Ti6SnPb (Amm2); HSE06 (remark: doubtful: it includes the strain energy of another functional's geometry); energy of mixing from Ti3Sn and Ti3Pb in the Cmcm structure: 1.626 meV/atom